crystal  functional  remark  base-10 logarithm of the limiting high-pressure rate constant k_∞ in cm³ molecule⁻¹ s⁻¹ at 100 °C  base-10 logarithm of the limiting high-pressure rate constant k_∞ in cm³ molecule⁻¹ s⁻¹ at 200 °C  base-10 logarithm of the limiting high-pressure rate constant k_∞ in cm³ molecule⁻¹ s⁻¹ at 300 °C  base-10 logarithm of the limiting high-pressure rate constant k_∞ in cm³ molecule⁻¹ s⁻¹ at 400 °C
the gas-phase addition Nb((CH3)3CN)(N(CH3)2)3 + CH3OH → Nb((CH3)3CNH)(N(CH3)2)3(CH3O)  transition-state theory with Eckart tunneling on PBE0-D3(BJ)//ωB97X-D3(BJ)  not checked against measurements; may be far slower at low pressure  -16.9  -16.5  -16.1  -15.9